According to harmonic transition-state theory on r2SCAN+rVV10//rev-vdW-DF2, the reaction Mo((CH3)3CN)2Cl2* → Mo((CH3)3CN)2Cl* + Cl* on Mo(110) (remark: the same calculation in rev-vdW-DF2 missed its lab check on barriers; it probably has a faster way to split; an earlier saddle may be higher) has a log10 of the forward rate constant in s⁻¹ (200 °C) of 11.7, a log10 of the forward rate constant in s⁻¹ (300 °C) of 11.7, a log10 of the forward rate constant in s⁻¹ (400 °C) of 11.8, a log10 of the backward rate constant in s⁻¹ (300 °C, per site at unit coverages) of 9.9 and a log10 of the reaction probability per collision from the gas (300 °C) of 0.0.
At the harmonic transition-state theory on r2SCAN+rVV10//rev-vdW-DF2 level, the bond scission of adsorbed SiCl₂(CH₃)₂ that gives SiCl(CH₃)₂* and Cl* on ruthenium (0001) (remark: the same calculation in rev-vdW-DF2 missed its lab check on barriers) shows a log10 of the forward rate constant in s⁻¹ (200 °C) of 5.3, a log10 of the forward rate constant in s⁻¹ (300 °C) of 6.5, a log10 of the forward rate constant in s⁻¹ (400 °C) of 7.4, a log10 of the backward rate constant in s⁻¹ (300 °C, per site at unit coverages) of -9.1 and a log10 of the reaction probability per collision from the gas (300 °C) of -2.1.
According to harmonic transition-state theory on r2SCAN+rVV10//rev-vdW-DF2, the bond scission of adsorbed CH₂CC that gives CHCC* and H* on iridium (211) (remark: the same calculation in rev-vdW-DF2 missed its lab check on barriers) has a log10 of the forward rate constant in s⁻¹ (200 °C) of 2.9, a log10 of the forward rate constant in s⁻¹ (300 °C) of 4.8, a log10 of the forward rate constant in s⁻¹ (400 °C) of 6.1 and a log10 of the backward rate constant in s⁻¹ (300 °C, per site at unit coverages) of 5.2.
At the harmonic transition-state theory on rev-vdW-DF2 level, the reaction TiCp2* → Ti(cyclo[CCHCHCHCH])(Cp)* + H* on Si-terminated C54-TiSi2(111) (remark: this method missed its lab check on barriers) shows a log10 of the forward rate constant in s⁻¹ (200 °C) of 8.8, a log10 of the forward rate constant in s⁻¹ (300 °C) of 9.3, a log10 of the forward rate constant in s⁻¹ (400 °C) of 9.7 and a log10 of the backward rate constant in s⁻¹ (300 °C, per site at unit coverages) of 3.9.
At the harmonic transition-state theory on rev-vdW-DF2 level, the surface reaction Ta(NH₃)I₄* → TaI₄* + NH₃* on the N termination of ε-phase TaN(101̄1) (remark: this method missed its lab check on barriers) shows a log10 of the forward rate constant in s⁻¹ (200 °C) of 8.4, a log10 of the forward rate constant in s⁻¹ (300 °C) of 9.4, a log10 of the forward rate constant in s⁻¹ (400 °C) of 10.1 and a log10 of the backward rate constant in s⁻¹ (300 °C, per site at unit coverages) of 3.5.
According to harmonic transition-state theory on optB88-vdW//rev-vdW-DF2, the decomposition of adsorbed RhO(chd) to adsorbed RhO and adsorbed 1,3-cyclohexadiene on Rh(211) (chd: 1,3-cyclohexadiene) (remark: the same calculation in rev-vdW-DF2 missed its lab check on barriers; the barrier may be too low, as DFT didn't follow the whole path) has a log10 of the forward rate constant in s⁻¹ (200 °C) of 11.0, a log10 of the forward rate constant in s⁻¹ (300 °C) of 11.2, a log10 of the forward rate constant in s⁻¹ (400 °C) of 11.4 and a log10 of the backward rate constant in s⁻¹ (300 °C, per site at unit coverages) of 6.6.
At the harmonic transition-state theory on rev-vdW-DF2 level, the reaction hfac* → CF3C(O)CC(CF3)O* + H* on Cu(111) (hfac: hexafluoroacetylacetonate) (remark: this method missed its lab check on barriers) shows a log10 of the forward rate constant in s⁻¹ (200 °C) of 1.7, a log10 of the forward rate constant in s⁻¹ (300 °C) of 3.6, a log10 of the forward rate constant in s⁻¹ (400 °C) of 4.9 and a log10 of the backward rate constant in s⁻¹ (300 °C, per site at unit coverages) of 6.7.
At the harmonic transition-state theory on r2SCAN+rVV10//rev-vdW-DF2 level, CNH(ads) → CN(ads) + H(ads) on HfN(100) with mixed Hf/N termination (remark: the same calculation in rev-vdW-DF2 missed its lab check on barriers; the program warned about an electronic state) shows a log10 of the forward rate constant in s⁻¹ (200 °C) of 5.8, a log10 of the forward rate constant in s⁻¹ (300 °C) of 7.1, a log10 of the forward rate constant in s⁻¹ (400 °C) of 8.1 and a log10 of the backward rate constant in s⁻¹ (300 °C, per site at unit coverages) of -3.6.
At the harmonic transition-state theory on r2SCAN+rVV10//rev-vdW-DF2 level, the reaction CH₃CCH* → CH₃CC* + H* on Ru/Si-terminated CsCl-type RuSi(110) (remark: the same calculation in rev-vdW-DF2 missed its lab check on barriers) shows a log10 of the forward rate constant in s⁻¹ (200 °C) of 5.4, a log10 of the forward rate constant in s⁻¹ (300 °C) of 6.8, a log10 of the forward rate constant in s⁻¹ (400 °C) of 7.9, a log10 of the backward rate constant in s⁻¹ (300 °C, per site at unit coverages) of 6.8 and a log10 of the reaction probability per collision from the gas (300 °C) of 0.0.
At the harmonic transition-state theory on optB88-vdW//rev-vdW-DF2 level, the reaction SiH₃SiH₂SiH₂* → SiH₃SiH₂* + SiH₂* on Si-terminated PtSi(011) (axes b < a < c) (remark: the same calculation in rev-vdW-DF2 missed its lab check on barriers) shows a log10 of the forward rate constant in s⁻¹ (200 °C) of 5.1, a log10 of the forward rate constant in s⁻¹ (300 °C) of 6.4, a log10 of the forward rate constant in s⁻¹ (400 °C) of 7.3 and a log10 of the backward rate constant in s⁻¹ (300 °C, per site at unit coverages) of 3.4.
At the harmonic transition-state theory on rev-vdW-DF2 level, CH₃NC* → CH₃* + CN* on the Mo/N-terminated β-Mo₂N(001) surface (remark: this method missed its lab check on barriers) shows a log10 of the forward rate constant in s⁻¹ (200 °C) of -0.1, a log10 of the forward rate constant in s⁻¹ (300 °C) of 2.2, a log10 of the forward rate constant in s⁻¹ (400 °C) of 3.9 and a log10 of the backward rate constant in s⁻¹ (300 °C, per site at unit coverages) of -1.1.
At the harmonic transition-state theory on rev-vdW-DF2 level, the reaction SiH3F* → SiH2F* + H* on Si-terminated TaSi2(10-12) (remark: this method missed its lab check on barriers) shows a log10 of the forward rate constant in s⁻¹ (200 °C) of 12.9, a log10 of the forward rate constant in s⁻¹ (300 °C) of 13.0, a log10 of the forward rate constant in s⁻¹ (400 °C) of 13.0, a log10 of the backward rate constant in s⁻¹ (300 °C, per site at unit coverages) of 10.5 and a log10 of the reaction probability per collision from the gas (300 °C) of 0.0.
At the harmonic transition-state theory on r2SCAN+rVV10//rev-vdW-DF2 level, the dissociation of SiH₃OCH(CH₂N(CH₃)₂)(CH₃)* into dmap* and SiH₃* on Ni/Si-terminated NiSi(111) (dmap: 1-dimethylamino-2-propoxide) (remark: the same calculation in rev-vdW-DF2 missed its lab check on barriers; the path may rise further; it probably has a faster way to split; only an estimate, as no saddle converged) shows a log10 of the forward rate constant in s⁻¹ (200 °C) of 6.9, a log10 of the forward rate constant in s⁻¹ (300 °C) of 7.6, a log10 of the forward rate constant in s⁻¹ (400 °C) of 8.1, a log10 of the backward rate constant in s⁻¹ (300 °C, per site at unit coverages) of -4.0 and a log10 of the reaction probability per collision from the gas (300 °C) of -0.1.
According to harmonic transition-state theory on RPBE//rev-vdW-DF2, the splitting of branched (star) C4* into C* and CCC* on Al₃Ta(110) terminated by Al atoms (star-C4: three bare carbon atoms around a fourth) has a log10 of the forward rate constant in s⁻¹ (200 °C) of 1.6, a log10 of the forward rate constant in s⁻¹ (300 °C) of 3.7, a log10 of the forward rate constant in s⁻¹ (400 °C) of 5.1 and a log10 of the backward rate constant in s⁻¹ (300 °C, per site at unit coverages) of -0.7.
At the harmonic transition-state theory on r2SCAN+rVV10//rev-vdW-DF2 level, AlBrI(ads) → AlBr(ads) + I(ads) on Al₃Sc(111) with mixed Al/Sc termination (remark: the same calculation in rev-vdW-DF2 missed its lab check on barriers) shows a log10 of the forward rate constant in s⁻¹ (200 °C) of 12.0, a log10 of the forward rate constant in s⁻¹ (300 °C) of 12.1, a log10 of the forward rate constant in s⁻¹ (400 °C) of 12.2 and a log10 of the backward rate constant in s⁻¹ (300 °C, per site at unit coverages) of 9.5.
According to harmonic transition-state theory on optB88-vdW//rev-vdW-DF2, the surface reaction SiI₂OH_ads → SiI₂_ads + OH_ads on tetragonal MoSi₂(112), Si termination (remark: the same calculation in rev-vdW-DF2 missed its lab check on barriers; the saddle is mainly another motion than the bond's breaking) has a log10 of the forward rate constant in s⁻¹ (200 °C) of 11.1, a log10 of the forward rate constant in s⁻¹ (300 °C) of 11.3 and a log10 of the forward rate constant in s⁻¹ (400 °C) of 11.5.